Computed values

DFT-r2SCAN predicts that InGaAs2 [P3m1] (on the lattice of InGaSb2) has an average nearest-neighbor distance of 2.699 Å and an average distance from the As site to its 4 nearest neighbors of 2.751 Å. DFT-r2SCAN predicts that orthorhombic NiSi [Pnma] (+2% (100) biaxial strain, out-of-plane dimension fixed) has an average nearest-neighbor distance of 2.284 Å, a minimum first-shell distance around Si of 2.284 Å and a distance from Si to its farthest first-shell neighbor of 2.682 Å.